Simulation summary

compound, space group, case, theory, result
Cs2AgBiSb2, P-4m2, -, RPBE, density of states within about 0.2 eV of the Fermi level 0.248 states/eV per atom
trigonal Na2PO8Cl, P3, "+3% uniaxial strain along [0001], other dimensions held", GGA-PBEsol, mean distance to the nearest neighbour 1.621 Å; shortest distance from Cl to its first shell of neighbours 1.455 Å; longest distance from Cl to its first shell of neighbours 1.455 Å
orthorhombic Mn2V4O13, Fmmm, -, PBE+U, net magnetic moment 0.42 μB per atom
rhombohedral AlNb2Mo3Co7, R3m, -, r²SCAN, net magnetic moment 0.90 μB per atom